Simulation summary

With rVV10, we obtain for TiSn3S6Te2 (P3m1) (remark: without LO-TO splitting) a top optical phonon of 322 cm-1.
With r2SCAN+D3(BJ), we obtain for AgAuN4Te2 (P-1, triclinic) (remark: without LO-TO splitting) a top optical phonon of 2399 cm-1.